First-principles data

a Si dangling bond (backed by two Si and one O) with P in place of the Si near the interface of Al2O3 on Si(001), 0.6 Å into the Si from interface 1, the upper (001) face of Si against Al2O3 by HISS (remark: one site in one model; not checked against measurements) => passivation reaction energy (negative if exothermic) exchanging atoms with black P and Si (Fermi level at mid-gap of Si) -0.24 eV